Computed values

## CoMg₃ (P6₃cm)
r2SCAN results
site magnetic moment (max.): 1.75 Bohr magnetons
net magnetization: 0.00 T
modulus of the electron spin polarization P(EF): 0.00 %
energy change from FM to the most stable non-FM ordering: -34 meV per magnetic atom

## copper(II) metaphosphate (C2/c)
r2SCAN results
site magnetic moment (max.): 0.72 Bohr magnetons
net magnetization: 0.00 T
energy change from FM to the most stable non-FM ordering: -4 meV per magnetic atom

## AlY₉ (Cmmm)
r2SCAN results
site magnetic moment (max.): 0.29 Bohr magnetons
net magnetization: 0.00 T
modulus of the electron spin polarization P(EF): 0.00 %
energy change from FM to the most stable non-FM ordering: -8 meV per magnetic atom

## Ca6CoVN6 (R3)
r2SCAN results
remark: the magnetic order is undecided
site magnetic moment (max.): 1.65 Bohr magnetons
net magnetization: 0.11 T
energy change from FM to the most stable non-FM ordering: 1 meV per magnetic atom